Simulation summary

According to GGA-PBEsol, SnNiPd (P4/nmm) (remark: doubtful: the cell is unstable against strain in DFT) has an elastic stiffness c11 of 175.6 GPa, an elastic stiffness c12 of 138.0 GPa, an elastic stiffness c13 of 131.0 GPa, an elastic stiffness c33 of 225.7 GPa and an elastic stiffness c44 of -60.55 GPa.

At the GGA-PBEsol level, CaZn4Te5 (I-4m2) (remark: doubtful: the cell is unstable against strain in DFT) shows an elastic stiffness c11 of 73.00 GPa, an elastic stiffness c12 of 19.76 GPa, an elastic stiffness c13 of 36.28 GPa, an elastic stiffness c33 of 67.18 GPa and an elastic stiffness c44 of -39.45 GPa.

At the PET-OMat-S (machine-learned potential) level, Ni3Nb (Pm-3n) (remark: doubtful: the cell is unstable against strain in DFT) shows an elastic stiffness c11 of 380.7 GPa, an elastic stiffness c12 of 113.3 GPa and an elastic stiffness c44 of -6.02 GPa.

At the SevenNet-l3i5 (machine-learned potential) level, AlGaAgNi (F-43m) shows an elastic stiffness c11 of 126.8 GPa, an elastic stiffness c12 of 129.0 GPa and an elastic stiffness c44 of 30.20 GPa.

At the PET-OMAD-S (machine-learned potential) level, MgCN2 (R-3m) shows an elastic stiffness c11 of 145.9 GPa, an elastic stiffness c12 of 47.12 GPa, an elastic stiffness c13 of 63.03 GPa, an elastic stiffness c33 of 369.4 GPa and an elastic stiffness c44 of -2.93 GPa.

According to PET-OMat-S (machine-learned potential), CaSiP2 (I-42d) (remark: doubtful: the cell is unstable against strain in DFT) has an elastic stiffness c11 of 141.1 GPa, an elastic stiffness c12 of 53.23 GPa, an elastic stiffness c13 of 40.84 GPa, an elastic stiffness c33 of 47.30 GPa and an elastic stiffness c44 of 23.73 GPa.

According to SevenNet-0+D3(BJ) (machine-learned potential), LuSeCl (F-43m) has an elastic stiffness c11 of 159.8 GPa, an elastic stiffness c12 of 31.05 GPa and an elastic stiffness c44 of -0.12 GPa.

At the MACE-MPA-0 (machine-learned potential) level, InScBi2O (P4/mmm) shows an elastic stiffness c11 of 35.59 GPa, an elastic stiffness c12 of 28.89 GPa, an elastic stiffness c13 of 40.45 GPa, an elastic stiffness c33 of 127.5 GPa and an elastic stiffness c44 of -10.27 GPa.

According to GGA-PBEsol, NbMoRhAl (P4mm) (remark: doubtful: the cell is unstable against strain in DFT) has an elastic stiffness c11 of 247.0 GPa, an elastic stiffness c12 of 212.1 GPa, an elastic stiffness c13 of 163.1 GPa, an elastic stiffness c33 of 315.8 GPa and an elastic stiffness c44 of -107.9 GPa.

At the PET-MAD-S 1.6 (machine-learned potential) level, B7NP6 (I-4m2) shows an elastic stiffness c11 of 415.2 GPa, an elastic stiffness c12 of 29.63 GPa, an elastic stiffness c13 of 93.60 GPa, an elastic stiffness c33 of 371.9 GPa and an elastic stiffness c44 of -8732 GPa.

At the PET-OMat-S (machine-learned potential) level, CrNb5 (P4/mmm) shows an elastic stiffness c11 of 251.0 GPa, an elastic stiffness c12 of 148.3 GPa, an elastic stiffness c13 of 142.6 GPa, an elastic stiffness c33 of 248.9 GPa and an elastic stiffness c44 of -6.85 GPa.

According to GGA-PBEsol, AlIr2Si (Fm-3m) (remark: doubtful: the cell is unstable against strain in DFT) has an elastic stiffness c11 of 116.4 GPa, an elastic stiffness c12 of 326.6 GPa and an elastic stiffness c44 of 87.24 GPa.

At the PET-OMAD-S (machine-learned potential) level, CuBa2Si (R3m) shows an elastic stiffness c11 of 50.85 GPa, an elastic stiffness c12 of 4.58 GPa, an elastic stiffness c13 of 0.01 GPa, an elastic stiffness c33 of 0.07 GPa and an elastic stiffness c44 of -0.01 GPa.

At the HSE level, Al2GaW (I4/mmm) (remark: doubtful: the cell is unstable against strain in DFT) shows an elastic stiffness c11 of 160.9 GPa, an elastic stiffness c12 of 219.7 GPa, an elastic stiffness c13 of 96.68 GPa, an elastic stiffness c33 of 294.6 GPa and an elastic stiffness c44 of 87.10 GPa.

According to r²SCAN, LaBiCu2O2Te2 (P4mm) has an elastic stiffness c11 of 140.8 GPa, an elastic stiffness c12 of 43.39 GPa, an elastic stiffness c13 of 50.12 GPa, an elastic stiffness c33 of 89.76 GPa and an elastic stiffness c44 of -115.3 GPa.

According to GGA-PBEsol, AgCoV4 (P4/mmm) (remark: doubtful: the cell is unstable against strain in DFT) has an elastic stiffness c11 of 311.4 GPa, an elastic stiffness c12 of 134.3 GPa, an elastic stiffness c13 of 137.9 GPa, an elastic stiffness c33 of 302.6 GPa and an elastic stiffness c44 of 62.11 GPa.

According to PET-MAD-S 1.6 (machine-learned potential), Zr2AgGa (Fm-3m) has an elastic stiffness c11 of 96.46 GPa, an elastic stiffness c12 of 128.7 GPa and an elastic stiffness c44 of 41.81 GPa.

At the PET-OMat-S (machine-learned potential) level, Ni2STe (P-4m2) (remark: doubtful: the cell is unstable against strain in DFT) shows an elastic stiffness c11 of 124.2 GPa, an elastic stiffness c12 of 80.74 GPa, an elastic stiffness c13 of 83.28 GPa, an elastic stiffness c33 of 85.77 GPa and an elastic stiffness c44 of -11.23 GPa.

According to PET-OMAD-S (machine-learned potential), BiSnAu (F-43m) has an elastic stiffness c11 of 86.07 GPa, an elastic stiffness c12 of 56.95 GPa and an elastic stiffness c44 of -5.18 GPa.

According to WC, Ag2BaTe2 (P-3m1) (remark: doubtful: the cell is unstable against strain in DFT) has an elastic stiffness c11 of 71.54 GPa, an elastic stiffness c12 of 46.50 GPa, an elastic stiffness c13 of 36.09 GPa, an elastic stiffness c33 of 69.15 GPa and an elastic stiffness c44 of -26.70 GPa.

According to MACE-MPA-0 (machine-learned potential), TiTlAuAg2Te4 (P-42m) has an elastic stiffness c11 of 30.37 GPa, an elastic stiffness c12 of 26.48 GPa, an elastic stiffness c13 of 24.43 GPa, an elastic stiffness c33 of 33.84 GPa and an elastic stiffness c44 of -5.77 GPa.

According to PET-MAD-S 1.6 (machine-learned potential), RhAlMo2 (P4/mmm) (remark: doubtful: the cell is unstable against strain in DFT) has an elastic stiffness c11 of 200.6 GPa, an elastic stiffness c12 of 327.8 GPa, an elastic stiffness c13 of 179.1 GPa, an elastic stiffness c33 of 255.4 GPa and an elastic stiffness c44 of 95.01 GPa.

At the DFT-LDA level, CdK2GeTe4 (I-4) (remark: doubtful: the cell is unstable against strain in DFT) shows an elastic stiffness c11 of 43.96 GPa, an elastic stiffness c12 of 19.07 GPa, an elastic stiffness c13 of 14.87 GPa, an elastic stiffness c33 of 19.12 GPa and an elastic stiffness c44 of 7.06 GPa.

At the r²SCAN level, Ca2OTe (P4/nmm) shows an elastic stiffness c11 of 84.05 GPa, an elastic stiffness c12 of 83.91 GPa, an elastic stiffness c13 of 19.45 GPa, an elastic stiffness c33 of 102.8 GPa and an elastic stiffness c44 of 21.30 GPa.

At the GGA-PBEsol level, LiBrF2 (R-3m) (remark: doubtful: the cell is unstable against strain in DFT) shows an elastic stiffness c11 of 39.80 GPa, an elastic stiffness c12 of 31.47 GPa, an elastic stiffness c13 of 20.79 GPa, an elastic stiffness c33 of 121.6 GPa and an elastic stiffness c44 of -28.55 GPa.

According to HSE, Fe3ZnY2 (R-3m) (remark: doubtful) has an elastic stiffness c11 of 37.74 GPa, an elastic stiffness c12 of 77.12 GPa, an elastic stiffness c13 of 50.75 GPa, an elastic stiffness c33 of 122.8 GPa and an elastic stiffness c44 of -66.61 GPa.

According to PET-OMAD-S (machine-learned potential), Sn5C3 (R3m) has an elastic stiffness c11 of 138.8 GPa, an elastic stiffness c12 of 67.06 GPa, an elastic stiffness c13 of 21.02 GPa, an elastic stiffness c33 of 105.8 GPa and an elastic stiffness c44 of -8.65 GPa.

According to EAM (force field), Ni4W (R-3m) has an elastic stiffness c11 of 187.5 GPa, an elastic stiffness c12 of 93.49 GPa, an elastic stiffness c13 of 69.16 GPa, an elastic stiffness c33 of 271.7 GPa and an elastic stiffness c44 of 37.47 GPa.

At the PET-OMat-S (machine-learned potential) level, NiMoGe2 (P4mm) shows an elastic stiffness c11 of 142.5 GPa, an elastic stiffness c12 of 53.80 GPa, an elastic stiffness c13 of 60.30 GPa, an elastic stiffness c33 of 32.69 GPa and an elastic stiffness c44 of 1.35 GPa.

According to MACE-MPA-0 (machine-learned potential), RhAu2CsCl6 (R-3) (remark: doubtful: the cell is unstable against strain in DFT) has an elastic stiffness c11 of 13.64 GPa, an elastic stiffness c12 of 25.04 GPa, an elastic stiffness c13 of 12.38 GPa, an elastic stiffness c33 of 25.90 GPa and an elastic stiffness c44 of 5.22 GPa.

According to PET-OMat-S (machine-learned potential), ZnPtPdSc (F-43m) (remark: doubtful: the cell is unstable against strain in DFT) has an elastic stiffness c11 of 121.2 GPa, an elastic stiffness c12 of 136.6 GPa and an elastic stiffness c44 of 55.52 GPa.

According to GGA-PBEsol, ZnCo2Si2 (P4/mbm) (remark: doubtful: the cell is unstable against strain in DFT) has an elastic stiffness c11 of -102.5 GPa, an elastic stiffness c12 of 550.5 GPa, an elastic stiffness c13 of 122.2 GPa, an elastic stiffness c33 of 389.3 GPa and an elastic stiffness c44 of 64.95 GPa.